Calculated properties

Task: estimate the PBE+D3(BJ) result for CuAlBr4 [Cmmm].
Answer: formation enthalpy -0.9 eV atom⁻¹

Q: What does SevenNet-0 (machine-learned potential) give for EuGe2-type CaSi2 [P-3m1]?
A: The formation enthalpy is -0.4 eV atom⁻¹.
As measured, CaSi2 (C12, R-3m) has a formation enthalpy of -151 kJ/mol (298 K).

Task: estimate the RPBE result for H2SnMoO6 [R-3, rhombohedral] (remark: doubtful: it includes the strain energy of another functional's geometry).
Answer: formation enthalpy -1.1 eV atom⁻¹

Task: estimate the PBE+U result for Eu3Ni2Si [Fd-3m].
Answer: formation enthalpy -0.1 eV atom⁻¹